According to r2SCAN+rVV10, an O atom (in C6H5CoO; bonded to C) of the adsorbed product of the step CoCp(CO)2 → Co(C5H5)(CO)* + CO* on bare Cu(110) surface (coverage 0.93 per nm²) (remark: the product may have lower forms) has an O–C bond length of 1.18 Å and a height relative to the topmost heavy atom of the surface before adsorption of 2.4 Å.
At the PBEsol at r2SCAN's lattice level, a substitutional oxygen atom neighboring a substitutional boron atom in diamond (C) (charge -2, C1 symmetry) shows an oxygen–carbon bond distance in the defect center of 1.353 Å and a boron–oxygen bond distance in the defect center of 1.452 Å.